Simulation summary

When wurtzite AlN with In on 8.33% of the cation sites and Gd on 8.33% of the cation sites (stress-free, one quasi-random Al40In4Gd4N48 cell, uniform polarization reversal through the layered hexagonal structure) is calculated with r2SCAN+rVV10, the average anion displacement relative to the cations is 1.195 Å and the anion effective charge Z_eff averaged over its displacement is -2.97 e.

We ran optB88-vdW//rev-vdW-DF2 on dissociation of adsorbed SiH2I2 into SiHI2* and H* on the Ru/Si-terminated (110) surface of CsCl-type RuSi at a Cl precoverage of 7.2 nm⁻² (in-plane cell area 0.97 nm²) (remark: the same calculation in rev-vdW-DF2 missed its lab check on clean surfaces' barriers; the layer rearranges into a higher form than its reference, and a lower one may exist; the surface itself rearranges) and found that its ETS − E(separately adsorbed products) is 0.93 eV.

We ran a mean-field microkinetic model on optB88-vdW//rev-vdW-DF2 (worse than guessing on published processes) on Co deposition on an Co(0001) substrate by thermal ALD with sequential exposures to Co(CH2CHCH2)(CO)3 and then H2O (doses: 10 Pa for 2 s then 100 Pa for 10 s, with 5 s purges) (remark: this model missed its lab check; the model has no sink for the precursor's carbon, so any that stays limits growth; saturation is unsure, as dense layers rebuild the surface; no growth of Co, with solid C favoured; that may be false, as this functional puts deposition too far uphill) and found that its net Co GPC at 100 °C is 0.00 atoms/nm².

When Cl on O's site next to Zr on Al's site in alpha-Al2O3 (space group R-3c) (charge 0, spin 1, about C1 symmetry, nucleus: Al with 6 O at 1.82 to 2.00 Å, 3.72 Å from the atom with the most spin) is calculated with PBEsol on HSE06 geometries (remark: the ground state is unsure), the ²⁷Al quadrupolar coupling constant is -3.72 MHz and the ∫(ρ↑ − ρ↓) dV over the atom's Voronoi cell is 0.005 electrons.